Computed values

Compound & Symmetry & Functional & Result & experimental value \\
\hline
ZrNF & P4/nmm & r2SCAN+rVV10 & mass density 5.26 g/cc; ΔE vs. competing phases 86 meV per atom; E_coh 6.69 eV atom⁻¹ & - \\
uranyl metavanadate & C2/m & r2SCAN+rVV10 & mass density 6.00 g/cc; ΔE vs. competing phases 53 meV per atom; E_coh 6.24 eV atom⁻¹ & UV2O8 (orthorhombic, Pnma): density = 4.43 g/cm³ (experimental density) \\
HgSb2O6 & P-31m & r2SCAN & mass density 7.50 g/cc; ΔE vs. competing phases -11 meV per atom; E_coh 3.79 eV atom⁻¹ & - \\
Zn & P-3m1 & PBEsol & mass density 7.66 g/cc; electronic density of states at the Fermi level N(E_F) 0.27 per eV per atom & Zn (hcp, P63/mmc): density = 7.14 g/cm³ (293 K) \\
BaGaSnH & P3m1 & r2SCAN & mass density 5.59 g/cc; ΔE vs. competing phases -16 meV per atom; E_coh 3.24 eV atom⁻¹ & - \\
SmRu2CP & Cmcm & r2SCAN & mass density 8.81 g/cc; ΔE vs. competing phases -38 meV per atom; electronic density of states at the Fermi level N(E_F) 0.31 per eV per atom & - \\
Ac2PbSb & R-3m & r2SCAN & mass density 8.10 g/cc; ΔE vs. competing phases 92 meV per atom; E_coh 4.15 eV atom⁻¹; electronic density of states at the Fermi level N(E_F) 0.67 per eV per atom & - \\
UAl2Si2 & Cmmm & r2SCAN & mass density 6.69 g/cc; ΔE vs. competing phases 51 meV per atom; E_coh 4.61 eV atom⁻¹; electronic density of states at the Fermi level N(E_F) 0.62 per eV per atom & - \\
trilithium tantalate & P2/c & r2SCAN & mass density 5.93 g/cc; ΔE vs. competing phases -25 meV per atom; E_coh 5.72 eV atom⁻¹ & - \\
PbCuAsS3 & Pmn2_1 & r2SCAN+rVV10 & mass density 5.46 g/cc; ΔE vs. competing phases 11 meV per atom; E_coh 3.65 eV atom⁻¹ & density = 5.38 g/cm³ (seligmannite, directly measured) \\
ZrNiSiAs & P4/nmm & r2SCAN & mass density 6.73 g/cc; ΔE vs. competing phases 153 meV per atom; E_coh 5.22 eV atom⁻¹; electronic density of states at the Fermi level N(E_F) 0.55 per eV per atom & - \\
Tb2Rh3Si5 & C2/c & r2SCAN & mass density 7.82 g/cc; ΔE vs. competing phases -29 meV per atom; electronic density of states at the Fermi level N(E_F) 0.38 per eV per atom & - \\
CsSrH3 & Pm-3m & r2SCAN+rVV10 & mass density 3.30 g/cc; ΔE vs. competing phases 28 meV per atom; E_coh 2.45 eV atom⁻¹ & - \\
NaLu2Os & Fm-3m & r2SCAN+rVV10 & mass density 11.47 g/cc; ΔE vs. competing phases 254 meV per atom; E_coh 4.71 eV atom⁻¹; electronic density of states at the Fermi level N(E_F) 0.84 per eV per atom & - \\
CsSc4Ru2Te2 & P4/mmm & PBE & mass density 5.16 g/cc; E_coh 4.83 eV atom⁻¹; electronic density of states at the Fermi level N(E_F) 0.39 per eV per atom & - \\
orthorhombic barium cerium oxide & Pnma & r2SCAN+U & mass density 6.30 g/cc; ΔE vs. competing phases -37 meV per atom & density = 6.355 g/cm³ (perovskite type, X-ray cell volume) \\
TiBH & R-3m & r2SCAN & mass density 4.23 g/cc; ΔE vs. competing phases 13 meV per atom; E_coh 5.22 eV atom⁻¹; electronic density of states at the Fermi level N(E_F) 0.17 per eV per atom & - \\
PbSnS3 & Pnma & r2SCAN+rVV10 & mass density 5.96 g/cc; ΔE vs. competing phases -17 meV per atom; E_coh 3.76 eV atom⁻¹ & density = 6.01 g/cm³ (orthorhombic, calculated from X-ray cell) \\
dysprosium orthovanadate & P6_222 & PBEsol & mass density 4.92 g/cc & - \\
MoCrAl2B2 & Amm2 & r2SCAN & mass density 5.68 g/cc; ΔE vs. competing phases 31 meV per atom; E_coh 5.16 eV atom⁻¹; electronic density of states at the Fermi level N(E_F) 0.24 per eV per atom & - \\
Ba5Pd3Sn2 & Cmcm & r2SCAN+rVV10 & mass density 6.01 g/cc; ΔE vs. competing phases 128 meV per atom; E_coh 3.75 eV atom⁻¹; electronic density of states at the Fermi level N(E_F) 0.73 per eV per atom & - \\
CrB-type ScGa & - & PBE & mass density 4.72 g/cc; ΔE vs. competing phases -16 meV per atom; E_coh 3.98 eV atom⁻¹; electronic density of states at the Fermi level N(E_F) 0.89 per eV per atom & - \\
Sr2MnFeO6 & P4/mmm & r2SCAN+U & mass density 5.64 g/cc; ΔE vs. competing phases 27 meV per atom; electronic density of states at the Fermi level N(E_F) 0.18 per eV per atom & - \\
Ba3Sc2O5I2 & I4/mmm & r2SCAN & mass density 5.28 g/cc; ΔE vs. competing phases 16 meV per atom; E_coh 5.69 eV atom⁻¹ & - \\